Mn3Te4 (No. 227)
functional: r2SCAN meta-GGA
enthalpy of formation: -0.47 eV per atom

cubic perovskite cesium germanium bromide
functional: r²SCAN+rVV10
enthalpy of formation: -1.23 eV per atom

LuBS3 (No. 33)
functional: r2SCAN meta-GGA
enthalpy of formation: -1.34 eV per atom

KAt (Pm-3m)
functional: r²SCAN+rVV10
enthalpy of formation: -1.46 eV per atom

Sr2HfZrO6 (No. 14)
functional: DFT (PBE)
enthalpy of formation: -3.31 eV per atom

InPaF6 (P42/m)
functional: r2SCAN meta-GGA
enthalpy of formation: -3.52 eV per atom

NaV2HSe2 (No. 38)
functional: r²SCAN+rVV10
enthalpy of formation: -0.91 eV per atom

LuAgSe2 (P-3m1)
functional: r²SCAN+rVV10
enthalpy of formation: -1.35 eV per atom

La3SiO (No. 221)
functional: r2SCAN meta-GGA
enthalpy of formation: -1.49 eV per atom

Ra2AgO4 (No. 139)
functional: r2SCAN meta-GGA
enthalpy of formation: -1.66 eV per atom

KBaTa2S6 (No. 147)
functional: r2SCAN meta-GGA
enthalpy of formation: -1.55 eV per atom

Fe2VO5F (No. 31)
functional: r²SCAN+U
enthalpy of formation: -2.06 eV per atom

CaNb3O6 (No. 189)
functional: r2SCAN meta-GGA
enthalpy of formation: -2.83 eV per atom

LaCdSb2 (No. 129)
functional: r2SCAN meta-GGA
enthalpy of formation: -0.76 eV per atom

K2Pb2Si2O7 (No. 147)
functional: DFT (PBE)
enthalpy of formation: -2.12 eV per atom

nadorite (PbSbO2Cl)
functional: r²SCAN+U
enthalpy of formation: -1.51 eV per atom